amorphous-phase Al2O3 with a clean, unfunctionalized surface, etch step COF2(g) → COF (on 1 Al and 1 O) + F (on 1 Al), with the surface's O-Al parted (COF2 breaking its C-F bond), 1.11 nm² cell | r²SCAN+rVV10 (remark: not checked against measurements; one patch of a glass that a learned potential made) | energy of the product state with respect to the non-interacting reactants: -1.87 eV
the reaction Mo(CO)2* → Mo(CO)* + CO* on Si-terminated Mo5Si3(110) | optB88-vdW//rev-vdW-DF2 (remark: this method puts whole depositions too far uphill) | reaction energy with each species adsorbed separately: 0.03 eV
dissociation of adsorbed CH3CH2OH into adsorbed CH2CH2OH and H on CO-precovered Ru(0001) (9.8 CO per nm²), 1.02 nm² cell | RPBE//rev-vdW-DF2 (remark: not checked against measurements) | reaction energy with each species adsorbed separately: 0.76 eV
amorphous Ga2O3, reaction Ga-O + HCl → Ga-Cl + H-O of one molecule with one Ga-O bond, at one 1.84 Å bond picked as typical, with the attacked Ga bonded to 4 O, and the leaving O to 3 Ga at angles of 114° and 114° to the bond | rev-vdW-DF2 on r²SCAN+rVV10 geometries (remark: the same calculation in r2SCAN+rVV10 missed its lab check on reaction energies; a learned potential made the glass; other bonds change too; the search is unsure in glasses with a metal; the molecule falls apart with no barrier; the attacked bond doesn't fully break) | reaction energy ΔE referenced to the isolated molecule and the bare glass, negative if favorable: 0.95 eV
the reaction Al(CH3)2* → Al(CH3)* + CH3* on Al-terminated NiAl(100) | rev-vdW-DF2 (remark: this method puts whole depositions too far uphill) | reaction energy with each species adsorbed separately: -0.82 eV
the reaction CHCHCHCHCH* → CHCHCHCHC* + H* on Al/Ru-terminated RuAl(110) | optB88-vdW//rev-vdW-DF2 (remark: not checked against measurements) | reaction energy with each species adsorbed separately: -0.59 eV
reaction Ti(N(CH3)2)2Cl2* + SiH3* → Ti(N(CH3)2)2Cl* + SiH3Cl* on Si/Ti-terminated Ti5Si3(0001) | r²SCAN+rVV10//rev-vdW-DF2 (remark: this method puts whole depositions too far uphill; run without spin, with rev-vdW-DF2's change with spin added; the program warned about an electronic state) | reaction energy with each species adsorbed separately: 0.21 eV
surface reaction Si2H6(ads) → SiH3SiH2(ads) + H(ads) on Ni/Si-terminated NiSi(111) initially covered with CH2CHCH2 at 1.7 per nm², 1.16 nm² cell | r²SCAN+rVV10//rev-vdW-DF2 (remark: not checked against measurements; an adsorbed state may be short-lived; it may split as it lands) | reaction energy with each species adsorbed separately: -1.50 eV
reaction CNH* → NH* + C* on Al/Cu-terminated θ-CuAl2(101) | RPBE//rev-vdW-DF2 (remark: not checked against measurements; the surface itself rearranges) | reaction energy with each species adsorbed separately: -0.71 eV
pristine In0.5Ga0.5As(110), etch step *AsH2 + *AsH → *As + AsH3(g) (AsH3 forming from AsH2 and a neighbouring AsH; once the site has reacted with 3 HBr), 1.46 nm² cell | rev-vdW-DF2//r²SCAN+rVV10 (remark: not checked against measurements; the alloy is an ordered stand-in; the initial surface may have a lower form; the product's form varies between like surfaces) | ΔE for the reaction giving separated products: 1.51 eV | reaction energy to the adsorbed products, before desorption: 0.86 eV
the reaction MoN(PF3)3* → Mo(PF3)3* + N* on Mo/N-terminated β-Mo2N(001) | rev-vdW-DF2 (remark: this method puts whole depositions too far uphill; the program warned about an electronic state) | reaction energy with each species adsorbed separately: -0.32 eV
SiHF3* → SiF3* + H* on Co/Si-terminated CoSi2(110) | RPBE//rev-vdW-DF2 (remark: not checked against measurements) | reaction energy with each species adsorbed separately: -0.45 eV
decomposition of surface-bound CCCHC(O)CO to surface-bound CCCHC(C)O and oxygen adatom on Rh(100) | optB88-vdW//rev-vdW-DF2 (remark: not checked against measurements) | reaction energy with each species adsorbed separately: 0.17 eV
hydrogenated amorphous silicon carbide (SiC:H) with 42% H (modelled as Si40C44H60), reaction Si-Si + H2S → Si-SH + H-Si of one molecule with one Si-Si bond, lowest found in a search over such bonds | r²SCAN+rVV10 (remark: this method missed its lab check on reaction energies; the glass is a bond-switching model) | reaction energy ΔE referenced to the isolated molecule and the bare glass, negative if favorable: -0.03 eV
reaction Ta(NH3)(Cp)* → Ta(Cp)* + NH3* on N-terminated ε-TaN(10-11) | r²SCAN+rVV10//rev-vdW-DF2 (remark: this method puts whole depositions too far uphill) | reaction energy with each species adsorbed separately: -0.54 eV
the reaction SiH3Cl* → SiH2Cl* + H* on Co/Si-terminated CoSi(100) precovered with 8.5 Cl per nm², 1.17 nm² cell | r²SCAN+rVV10//rev-vdW-DF2 (remark: not checked against measurements; the surface itself rearranges; an adsorbed state may be short-lived; the layer rearranges into a higher form than its reference, and a lower one may exist; the slab's lower magnetic state isn't used) | reaction energy with each species adsorbed separately: 0.17 eV